DFT (r2SCAN) predicts that ThFe5 (P6/mmm) has a logarithmic volume derivative of the magnetic moment of 0.73 and a bulk modulus of 127 GPa.

DFT (r2SCAN) predicts that VMn11Ga2Al2 (R-3m) has a logarithmic volume derivative of the magnetic moment of 0.67 and a bulk modulus of 92.9 GPa.